crystal, system, functional, TS distance between the B and Ge atoms that become bonded [Å], TS distance between the H and Ge atoms that become bonded [Å], transition-state interatomic distance of the B–H bond broken in the reaction [Å], lower bound on the imaginary frequency of the transition state [cm⁻¹]
"clean Ge(001)-(2×1) surface, εxx = εyy = +1.5%", "reaction BH3(g) → BH2* + H* (dissociative adsorption) at the two atoms of one dimer (bare Ge and bare Ge), 2.64 nm² cell", r2SCAN+rVV10, 2.02, 1.58, 1.96, 334